At the r²SCAN level, CaLaNi (Cmcm) shows a ΔHf of -0.2 eV per atom.

According to r²SCAN, ordered YMg1.5Zn1.5 (#160) has a ΔHf of -0.3 eV per atom.

At the r2SCAN+U level, Y3VO6 (#206) shows a ΔHf of -3.5 eV per atom.

At the r2SCAN+rVV10 level, Cs2RbErO3 (C2/m) shows a ΔHf of -2.2 eV per atom.